First-principles data

With DFT (r2SCAN), we obtain for Ga3RhTa2 [P6_3/mmc, hexagonal] a σ_abs/V for a small spherical nanoparticle in water at λ = 400–700 nm of 13 μm²/μm³ and a σ_abs/V for a small spherical nanoparticle in water at λ = 700–1350 nm of 4.8 μm²/μm³. With DFT (r2SCAN), we obtain for ordered Cu3Sn0.5Ge0.5 [P-6m2, hexagonal] a σ_abs/V for a small spherical nanoparticle in water at λ = 400–700 nm of 17 μm²/μm³ and a σ_abs/V for a small spherical nanoparticle in water at λ = 700–1350 nm of 5.1 μm²/μm³. Calculations on Pt4Sr2LiGe3 [P-4m2, tetragonal] with DFT (r2SCAN) yield a σ_abs/V for a small spherical nanoparticle in water at λ = 400–700 nm of 25 μm²/μm³ and a σ_abs/V for a small spherical nanoparticle in water at λ = 700–1350 nm of 7.9 μm²/μm³. Calculations on Sc4YO [Cmcm, orthorhombic] with DFT (r2SCAN) yield a σ_abs/V for a small spherical nanoparticle in water at λ = 400–700 nm of 23 μm²/μm³ and a σ_abs/V for a small spherical nanoparticle in water at λ = 700–1350 nm of 7.4 μm²/μm³.